intermetallic CaCu4Al8 [I4/mmm], r2SCAN structure / PBEsol + Boltzmann transport with a constant mean free path (remark: the same calculation in r2SCAN missed its lab check) / apparent carrier density 1/(e·abs(⟨RH⟩)) at 295 K 1.91 ×10²² cm⁻³ / μ_Hall/ℓ (T = 295 K, MFP ℓ in nm) 1.81 cm² V⁻¹ s⁻¹
electron attachment to an isolated GaH(NH2)2 molecule with dissociation into neutral GaH(NH2) and the NH2⁻ anion / CCSD(T)//ωB97X-D3(BJ) (remark: not checked against measurements) / 0 K thermochemical limit for the reaction 3.21 eV
Y on Mo's site beside a vacancy of S in free-standing monolayer 2H-MoS2 / r2SCAN+rVV10 (remark: a lower bound, as the guest's own compounds aren't counted; not checked against measurements) / formation enthalpy of the neutral defect, ΔHf(q = 0), Mo-rich, Y chemical potential set by hcp Y 1.76 eV / formation enthalpy of the neutral defect, ΔHf(q = 0), S-rich, Y chemical potential set by hcp Y 0.37 eV
amorphous Si3N4 with 4.3 NH2 and 4.3 NH per nm², full inhibitor layer of benzenethiol (bound by PhSH + NH2* → C6H5S* + NH3), 1.16 nm² cell, 3.4 molecules per nm² / optB88-vdW//r2SCAN+rVV10 (remark: r2SCAN+rVV10 missed its lab check on layers' densities and losses; one patch of a glass that a learned potential made; the slab has a lower form; this layer may not form) / mean reaction energy per molecule -0.38 eV / reaction energy of putting back the most weakly held molecule -0.17 eV
clean Cu(111) surface, tricarbonyl(trimethylenemethane)ruthenium adsorbed on a full inhibitor layer of butylamine (bound by BuNH2 → C4H10N* + ½ H2; 6.1 per nm²), 1.48 nm² cell, gas at 10 Pa / transition-state theory on optB88-vdW//r2SCAN+rVV10 (remark: not checked against measurements; with estimated vibrations) / log10 θeq of the intact molecule at 250 °C, neglecting reactions -10.6
hydroxylated (0001) surface of α-Al2O3 with a bridging OH density of 15.3 nm⁻², O atom (in a molecule with no bond to the surface; bonded to H and C; accepting 2 H bonds from O, donating an H bond to O) of intact adsorbed MeOH, coverage 0.73 per nm² / r2SCAN ΔSCF on r2SCAN+rVV10 geometries (remark: not checked against measurements) / ΔBE(O 1s) vs. O bonded to H and C in MeOH(g) -2.25 eV / initial-state part of the O 1s shift (relative to O bonded to H and C in gaseous MeOH) -0.67 eV / final-state (screening) part of the O 1s shift (relative to O bonded to H and C in gaseous MeOH) -1.58 eV
isolated neutral Al–K diatomic system, lowest electronic state found, relative to the separate atoms / scalar-relativistic LDA (remark: not checked against measurements) / interaction energy at a separation of 2.6 Å -0.198 eV / interaction energy at a separation of 2.8 Å -0.558 eV
amorphous silicon oxycarbide with 9% C and no H (modelled as Si42C10O64), one H2 molecule, at one cell's bottleneck, in a ring of 7 Si and 7 O atoms, centred 2.3 Å from the nearest atom of the undisturbed glass, closest contact H to O 2.21 Å / r2SCAN+rVV10 (remark: the glass is a bond-switching model) / jump length across the barrier 5.9 Å / greatest start-to-end displacement of an atom of the glass matrix in the activated hop 0.0 Å / barrier height of that single hop above the higher of its two minima, at coarser numerical settings 0.28 eV / hopping barrier for that one jump from its deeper minimum, using coarser settings 0.29 eV
gas-phase dissociation SiMe(OSiH3) → Si(OSiH3) + CH3 / B2GP-PLYP-D3(BJ)//ωB97X-D3(BJ) (remark: not checked against measurements) / 0 K bond dissociation energy 3.07 eV
gas-phase dissociation C6F14⁻ (much stretched) → n-C4F9 + C2F5⁻, parent molecule: perfluorohexane / ωB97M-V//ωB97X-D3(BJ) (remark: not checked against measurements) / D(0 K) 1.89 eV
O-deficient orthorhombic Pca2_1 Hf0.25Zr0.75O2 with uncompensated vacancies on 3.12% of the O sites, stress-free, one quasi-random Zr24Hf8O62 cell, uniform polarization reversal through the tetragonal structure / r2SCAN meta-GGA (remark: not checked against measurements) / ferroelectric switching barrier 51.3 meV per formula unit / relative energy of the reversed state (initial state = 0, dopants not redistributed) 1.1 meV per formula unit / c-axis spontaneous polarization, half the polarization change on switching 53.6 μC/cm2
reaction Al(CH3CH(CH2)CH3)2(Cp)* → Al(CH3CH(CH2)CH3)(Cp)* + CH3CH(CH2)CH3* on Al-terminated Al3Ti(110) / harmonic transition-state theory on RPBE//rev-vdW-DF2 (remark: the path may rise further; only an estimate, as no saddle converged; the reactant is unbound in this method, so this means little) / log10 of the forward rate coefficient in s⁻¹ at 200 °C 2.3 / log10 of the forward rate coefficient in s⁻¹ at 300 °C 4.1 / log10 of the forward rate coefficient in s⁻¹ at 400 °C 5.4